DFT results

SrRuAsO6 (P-31m), random alloy by DFT (r2SCAN) → formation energy -1.8 eV/atom
ZnO, magnesium-tin pair (Mg_Zn–Sn_Zn) by PBE0 → binding energy (positive if they attract) (Mg_Zn(0) + Sn_Zn(+2) → Mg_Zn–Sn_Zn(+2)) -0.01 eV, binding energy (positive if they attract) (Mg_Zn(0) + Sn_Zn(+1) → Mg_Zn–Sn_Zn(+1)) -0.02 eV
orthorhombic BaB2Se6 (No. 64), neutral missing selenium atom (v_Se), 16g (0.21, 0.19, 0.59), selenium-rich growth by DFT (r2SCAN) → unrelaxed formation energy 2.20 eV, change of net moment 0.0 μB
triclinic V2Te2O7F2 (No. 2) by r²SCAN+U+rVV10 → exfoliation energy 45.0 meV/Å², exfoliation energy 120 meV/atom, layer ionisation energy 6.18 eV
Ge, tin-lithium pair (Sn_Ge–Li_i) by hybrid DFT (HSE06) → binding energy (positive if they attract) (Fermi level at the valence band's top) 0.03 eV, binding energy (positive if they attract) (Fermi level at mid-gap) 0.03 eV, binding energy (positive if they attract) (Fermi level at the conduction band's bottom) 0.03 eV, binding energy (positive if they attract) (between neutral defects) 0.03 eV
orthorhombic HfO2 (No. 29), lanthanum-tantalum pair (La_Hf–Ta_Hf) by PBE0 → binding energy (positive if they attract) (La_Hf(0) + Ta_Hf(+1) → La_Hf–Ta_Hf(+1)) 0.16 eV, binding energy (positive if they attract) (La_Hf(-1) + Ta_Hf(+1) → La_Hf–Ta_Hf(0)) 0.32 eV, binding energy (positive if they attract) (La_Hf(-1) + Ta_Hf(0) → La_Hf–Ta_Hf(-1)) 0.18 eV, binding energy (positive if they attract) (La_Hf(-1) + Ta_Hf(-2) → La_Hf–Ta_Hf(-3)) 0.23 eV
orthorhombic BaSiN2 (No. 64), missing silicon atom (v_Si) by r²SCAN with HSE06 band edges → zero phonon line (hole capture at charge -4) 2.25 eV, relaxation energy (hole capture at charge -4) 0.58 eV, mean phonon energy (hole capture at charge -4) 56 meV, lower bound on the Huang Rhys factor (hole capture at charge -4) 10.5, classical barrier to nonradiative capture (hole capture at charge -4) 1.20 eV, emission peak if radiative (hole capture at charge -4) 1.67 eV
rhombohedral BaTiO3 (No. 160), missing barium atom (v_Ba), at the allowed chemical potentials that minimize its formation energy by r²SCAN with HSE06 band edges → formation energy with Fermi level in mid gap 1.40 eV
rhombohedral CdGaSbS (No. 160), indium atom occupying a cadmium lattice site (In_Cd), at the allowed chemical potentials that minimize its formation energy by r²SCAN+rVV10 with HSE06 band edges (remark: further charges may be stable) → formation energy with Fermi level in mid gap 0.51 eV
trigonal ordered ZnTe0.5Se0.5 (No. 156), tellurium on the zinc site (Te_Zn), Wyckoff 1b, x = 1/3, y = 2/3, z = 0.47, at the chemical potential limit most favourable to the defect by r²SCAN+rVV10 with HSE06 band edges → formation energy with Fermi level in mid gap 2.37 eV
orthorhombic BaAl4S7 (No. 31), hydrogen in an interstitial position (H_i), at the allowed chemical potentials that minimize its formation energy by r²SCAN with HSE06 band edges → formation energy with Fermi level in mid gap 1.42 eV
Ba2ZrF8 (Pnma), (011) surface, ending in F over Ba, F, F and 2 F by DFT (r2SCAN) → outer atoms move out from slab middle (F) -0.23 Å
HfZrO4 (Pc), Sr on Hf's site next to Sr on Hf's site, an ordered alloy by PBE0 (remark: Sr_Hf–Sr_Hf(-4) can rearrange into a lower defect) → transition level above valence band (-2/-4) 2.06 eV
2H-AgAlO2, (10-10) facet, AgO2-terminated, with 2 Al beneath, from the bulk band edges by DFT (r2SCAN) → ionization potential 5.8 eV
monoclinic Cu5Zn2Ga2 (No. 12), (010) facet, Cu5Zn2Ga2-terminated, with Cu5Zn2Ga2 beneath by DFT (r2SCAN) → tensile surface stress averaged over directions 1.8 N/m
α-quartz GeO2, nickel diffusing interstitially, 1+ charge state, unpaired electrons: 1 by hybrid DFT (HSE06) → migration barrier (along [0 0 1]) 0.28 eV